With DFT (PBE), we obtain for tetragonal Ti2Na2Sb2O (#139) a ΔHf of -1.09 eV atom⁻¹.